Computed values

Crystal; System; Theory; Remark; Mo 3d5/2 core-level binding energy (CLBE, Fermi-level reference, aligned to one measured peak) [eV]; Binding energy offset of the molybdenum 3d5/2 photoemission peak from the substrate's own peak [eV]
clean Mo(110) surface; "surface Mo atom (bonded to 10 Mo, and to F of the adsorbate; 0.2 Å above the adsorbate-free surface's top heavy atom; one of 3 alike) beside intact adsorbed TiF4, coverage 0.89 × 10¹⁴ cm⁻²"; RPBE ΔSCF on r2SCAN+rVV10 geometries; its lab check passed, but had no case like this; 227.99; 0.10